Computed values

ωB97X-D3(BJ) run on gas-phase formation of Re(CH3O)Cl4 and HCl from ReCl5 and CH3OH by protonolysis finished: length of the newly formed Re–O bond in the first product = 1.81 Å, Mayer bond order of the new Re-O bond in the first product = 1.25, Re Hirshfeld charge (first product) = 0.53 e, H-Cl bond length in the second product (bond formed by the reaction) = 1.28 Å, Mayer bond index for the H-Cl bond formed in the second product = 0.99